We ran mBEEF on Sr2AgAuAsPO8 (space group Amm2) and found that its electron band mass is 0.42 m_0.